Simulation summary

With HSE06-D3//r2SCAN+rVV10, we obtain for InBr3 adsorbed on hydroxylated α-Al2O3(0001), with 15.3 bridging OH per nm² (coverage 0.73 per nm², intact) (remark: not checked against measurements; counts from the monomer, though the vapour can be largely dimers) an adsorption energy (negative if bound) of -2.61 eV.
With HSE06-D3//r2SCAN+rVV10, we obtain for EtSH adsorbed on amorphous SiO2 with 2.1 OSiMe3 and 2.1 OH per nm² (not dissociated, surface concentration 0.69E14 cm-2) (remark: not checked against measurements; distant slab atoms move, so it may depend on the cell's size; one small patch, and a learned potential made the glass; the surface is metastable, as it has a lower form) an adsorption energy (negative if bound) of -0.53 eV.
Calculations on EtSH adsorbed on Ge(100)-(2×1), with one OH and one H on each dimer, and every OH on the same side of the row (not dissociated, surface concentration 0.78E14 cm-2) with ωB97M-V//r2SCAN+rVV10 (remark: not checked against measurements) yield an adsorption energy (negative if bound) of -0.56 eV.
Calculations on AlMe2(OiPr) adsorbed on hydroxylated monoclinic HfO2(-111), with 2.3 terminal OH and 2.3 bridging OH per nm² (not dissociated, surface concentration 0.76E14 cm-2) with ωB97M-V//r2SCAN+rVV10 (remark: not checked against measurements; counts from the monomer, though the vapour can be largely dimers) yield an adsorption energy (negative if bound) of -3.30 eV.
With r2SCAN+rVV10, we obtain for tricarbonyl(1,3-cyclohexadiene)ruthenium adsorbed on 4H-SiC(0001), with one OH on each top Si atom (not dissociated, surface concentration 1.02E14 cm-2) (remark: not checked against measurements; an idealized termination) an adsorption energy (negative if bound) of -0.62 eV.
Calculations on H2 adsorbed on Si(100)-(2×1), with one H on each dimer atom (coverage 0.85 per nm², intact) with r2SCAN+rVV10 (remark: not checked against measurements) yield an adsorption energy (negative if bound) of -0.04 eV.
With optB88-vdW//rev-vdW-DF2, we obtain for Mo(111) with adsorbed cyclo-CH$_{2}$CH$_{2}$CH$_{2}$CH$_{2}$CHCH (remark: the same calculation in rev-vdW-DF2 missed its lab check) an adsorption energy (negative if bound) of -1.52 eV and a formation energy (against CH4(g) and H2(g)) of 3.69 eV.
With rev-vdW-DF2, we obtain for EtI adsorbed on bare β-Mo2N(001) (not dissociated, surface concentration 0.69E14 cm-2) (remark: the same calculation in r2SCAN+rVV10 missed its lab check; the surface is metastable, as it has a lower form; at best metastable, as a reacted form is lower in r2SCAN+rVV10) an adsorption energy (negative if bound) of -1.17 eV.